DFT results

LaGaSe2 [Pmc21], (110) surface, 10.2 Å film; HSE06; calculated Eg (direct) 1.351 eV
TaRu3 [P6_3/mmc], neutral Ta antisite on the Ru site (TaRu), 24-atom host supercell; r2SCAN; density of states within about 0.4 eV of the Fermi energy 0.956 states/eV per atom